Computed values

Q: What does HSE06 hybrid DFT give for antiperovskite AuCa₃N (+2.4% axial strain along [001] at fixed cross-section)?
A: The N(E) within ~0.2 eV of EF is 0.449 states/eV per atom, the E(ε) − E(0) is 3.985 meV atom⁻¹ and the uniaxial stress (tension positive) is 2.291 GPa.

Task: estimate the GGA-PBEsol result for PdPtCa₂ (Fm-3m, #225).
Answer: N(E) within ~0.2 eV of EF 0.244 states/eV per atom, Voigt–Reuss–Hill shear modulus 22.96 GPa, E_VRH 62.34 GPa, C11 87.77 GPa, C12 65.67 GPa and C44 37.29 GPa

Q: What does PBEsol+SOC give for Ti3ZnCo2 (P4/mmm)?
A: The N(E) within ~0.2 eV of EF is 1.012 states/eV per atom.

Q: What does mTASK give for PdPt₆Ti (P4/mmm, #123) (+2% (001) biaxial strain)?
A: The N(E) within ~0.2 eV of EF is 0.846 states/eV per atom.